Calculated properties

Calculations on HfH$_{2}$SeS (space group C2/m) with HSE06+D3(BJ) yield a bulk modulus of 21 GPa.
Calculations on AlB$_{4}$N$_{5}$ (space group R3m) (pressure: 5 GPa) with DFT-PBEsol yield a lowest optical phonon at the zone centre (negative if imaginary) of 171.9 cm⁻¹, a mean lattice thermal conductivity at 300 K of 222.7 W/(m K), a lattice thermal conductivity across the c axis at 300 K of 293.0 W/(m K) and a mean lattice thermal conductivity at 300 K with a single isotope of each element of 272.1 W/(m K).
Calculations on Ca$_{2}$MgH$_{6}$ (space group P$\bar{3}$m1) with WC yield a calculated band gap of 1.79 eV.
With DFT-PBEsol, we obtain for AlP (space group P4$_{2}$/mnm) a calculated band gap of 1.67 eV. When AlP (F-43m) is measured, the band gap is 2.45 eV (300 K, indirect).